Computed values

| compound | theory | remark | adsorption energy from the free atom (negative if bound) [eV] |
|---|---|---|---|
| isolated Co adatom on 2 ML of pseudomorphic Ir on Ru(0001) | DFT-PBEsol | the same calculation in r2SCAN+rVV10 missed its lab check on metal adatoms; the added element's arrangement is assumed | -4.855 |